Computed values

| Compound | Case | Functional | Remark | Result |
|---|---|---|---|---|
| Ir(acac)(CO)2* → Ir(acac)(CO)* + CO* on Ir(111) with 7.4 O per nm² preadsorbed | 1.61 nm² cell, acac: acetylacetonate | harmonic transition-state theory on RPBE//rev-vdW-DF2 | may be too fast, as any rise to the separated fragments isn't counted | log10 of the reaction probability per collision from the gas (300 °C, if the layer doesn't block it) -13.7 |
| reaction Rh(EtCp)(cod)* → Rh(cod)* + (EtCp)* on Rh(111) precovered with 7.6 O per nm² | 1.57 nm² cell, cod: 1,5-cyclooctadiene | harmonic transition-state theory on RPBE//rev-vdW-DF2 | the layer has a lower arrangement that the search missed; the layer rearranges into a higher form than its reference, and a lower one may exist; the search may have missed a lower arrangement of the layer; any barrier to entering the layer is left out; the saddle is mainly another motion than the bond's breaking; may be too fast, as any rise to the separated fragments isn't counted | log10 of the reaction probability per collision from the gas (300 °C, if the layer doesn't block it) -24.3 |
| reaction Si2Cl6* → 2 SiCl3* on Si-terminated IrSi(011) (axes b < a < c) precovered with 3.8 PF3 per nm² | in-plane cell area 1.57 nm² | harmonic transition-state theory on RPBE//rev-vdW-DF2 | only an estimate, as no saddle converged; may be too fast, as any rise to the separated fragments isn't counted | log10 of the reaction probability per collision from the gas (300 °C, if the layer doesn't block it) -49.5 |
| the reaction MoOCl4* → MoOCl3* + Cl* on Mo(110) precovered with 14.3 Al per nm² | 1.12 nm² cell | harmonic transition-state theory on optB88-vdW//rev-vdW-DF2 | the same calculation in rev-vdW-DF2 missed its lab check on clean surfaces' barriers; may be too fast, as any rise to the separated fragments isn't counted | log10 of the reaction probability per collision from the gas (300 °C) 0.0 |
| reaction Ti(N(CH3)2)2Cl2* → Ti(N(CH3)2)2Cl* + Cl* on Al-terminated Al3Ti(110) precovered with 2.9 CH3CH(CH2)CH3 per nm² | in-plane cell area 1.4 nm² | harmonic transition-state theory on RPBE//rev-vdW-DF2 | the barrier may be too high, as the path starts above the reactants' lowest state; the layer rearranges into a higher form than its reference, and a lower one may exist; the search may have missed a lower arrangement of the layer; may be too fast, as any rise to the separated fragments isn't counted | log10 of the reaction probability per collision from the gas (300 °C, if the layer doesn't block it) -32.9 |
| reaction AlH3(N(CH3)3)* → AlH3* + N(CH3)3* on Al-terminated Al3Ta(110) precovered with 15.1 F per nm² | in-plane cell area 1.4 nm² | harmonic transition-state theory on optB88-vdW//rev-vdW-DF2 | the same calculation in rev-vdW-DF2 missed its lab check on clean surfaces' barriers; the layer has a lower arrangement that the search missed; the surface itself rearranges; counts from the reactant's rearranged layer; the top may be too high, as its layer is in a higher form than the reactant's; the search may have missed a lower arrangement of the layer; may include a further rebuilding of the surface; any barrier to entering the layer is left out; only an estimate, as no saddle converged; may be too fast, as any rise to the separated fragments isn't counted | log10 of the reaction probability per collision from the gas (300 °C, if the layer doesn't block it) 0.0 |
| the reaction Ru(hfac)2(CO)2* → Ru(hfac)(CO)2* + hfac* on Ru(0001) precovered with 5.0 O per nm² | 1.59 nm² cell, hfac: hexafluoroacetylacetonate | harmonic transition-state theory on optB88-vdW//rev-vdW-DF2 | the same calculation in rev-vdW-DF2 missed its lab check on clean surfaces' barriers; the barrier may be too high, as the path starts above the reactants' lowest state; any barrier to entering the layer is left out; DFT didn't follow the whole path; may be too fast, as any rise to the separated fragments isn't counted | log10 of the reaction probability per collision from the gas (300 °C, if the layer doesn't block it) 0.0 |
| the reaction Mo((CH3)3CN)2(N(CH3)2)2* → Mo((CH3)3CN)2(CH3NCH2)(N(CH3)2)* + H* on Si-terminated tetragonal MoSi2(112) precovered with 19.4 Mo per nm² | 1.65 nm² cell | harmonic transition-state theory on optB88-vdW//rev-vdW-DF2 | the same calculation in rev-vdW-DF2 missed its lab check on clean surfaces' barriers; only an estimate, as no saddle converged; may be too fast, as any rise to the separated fragments isn't counted | log10 of the reaction probability per collision from the gas (300 °C) 0.0 |